Simulation summary

Q: What does HSE06 give for monoclinic RbKOsO₂F₄ (space group Cm, no. 8) (at 12 GPa)?
A: The V/N is 13.0 Å³/atom.

Task: estimate the rVV10 result for monoclinic C₂P₂O₆Te₂ (space group C2/c, no. 15) (at 6 GPa).
Answer: average DOS within approximately ±0.4 eV of the Fermi level 0.168 states/eV per atom